Computed values

monoclinic HfO2 (P21/c), Al on Hf's site next to a vacancy of O, on the O site with 3 Hf neighbours at a mean 2.08 Å, net spin 1 μB at charge +2 and 0 μB at charge +1, in a metastable form at charge +1 | HSE06 hybrid DFT (remark: such energies were too low in their lab check) | vertical transition energy for radiative electron capture, initial charge state +2 3.48 eV
gas-phase ion-pair formation e⁻ + MgH(NEt2) → MgH⁻ + NEt2⁺ (rearranged) + e⁻ | r²SCAN-D4//ωB97X-D3(BJ) (remark: not checked against measurements) | thermodynamic threshold energy at 0 K 7.33 eV
elementary step CH₃CH₂OH* → CH₃CHOH* + H* on CH₃-covered Ru(0001) with 5.9 preadsorbed CH₃ per nm², surface cell area 1.02 nm² | harmonic transition-state theory on RPBE//rev-vdW-DF2 | log10(k_rev/s⁻¹) at 300 °C, per site at unit coverages 6.2 | log10 of the reactive sticking probability at 300 °C, assuming no blocking by the layer -16.8
heavily As-doped diamond (Fd-3m, doping concentration 1.4 × 10²¹ cm⁻³, 0.781% of C lattice sites), periodic dopants in charge state q = 0, undoped lattice parameters from r2SCAN, w/o SOC | LAK on r²SCAN geometries (remark: not checked against measurements) | change in VBM energy due to doping, with the host atom cores as reference -0.004 eV | spectral weight retained by the valence band edge 99 % | As-projected weight of the valence-band edge 1.1 % | CBM energy of the doped crystal relative to the pristine CBM, after alignment at the host cores -0.140 eV | remaining spectral weight at the bottom of the conduction band 97 % | As-projected weight of the conduction-band edge 6.3 %
α-cristobalite SiO₂(101) surface with 4.9 single silanol groups per nm², N atom (in a molecule with no bond to the surface; bonded to 2 C and W; accepting an H bond from O; one of 2 alike) of intact adsorbed W(NtBu)2(NMe2)2, surface coverage 0.61 nm⁻² | HSE06 ΔSCF on r²SCAN+rVV10 geometries (remark: not checked against measurements) | N 1s chemical shift referenced to N bonded to 2 C and W in gaseous bis(tert-butylimido)bis(dimethylamido)tungsten 0.59 eV
bare (111)-oriented copper surface, Ga atom (in BrGa; bonded to Br, and to 3 Cu of the surface) of reacted GaBr3 (split into BrGa (on Cu) and 2 × Br (on Cu)), surface coverage 1.14 nm⁻² | r²SCAN+rVV10 (remark: other products may be lower) | Ga-Br bond distance 2.26 angstrom | shortest adsorbate–surface Ga–Cu distance 2.39 angstrom | longest Ga–Cu bond length to the surface 2.42 angstrom | height relative to the topmost heavy atom of the surface before adsorption 1.9 angstrom
ZrO2 (Pca21), interstitial Co | HSE06 hybrid DFT (remark: a lower state may be missing; less sure for a partly filled d or f shell; a charge may not be stable; the host's gap may be too narrow; this method missed its lab check) | (2-/3-) charge transition level above the VBM 5.26 eV | (2-/3-) charge transition level below the CBM 0.27 eV
reaction SiF₃(Si(GeH₃)₃) + H₂O₂ ⟶ SiF₃(OSi(GeH₃)₃) + H₂O (aqueous), undissociated species, c = 1 mol/L, pure H2O as implicit solvent only | r²SCAN-D4/SMD//B3LYP-D4 (remark: checked against only a few measurements) | change in Gibbs energy on reaction at 25 °C -491.7 kJ/mol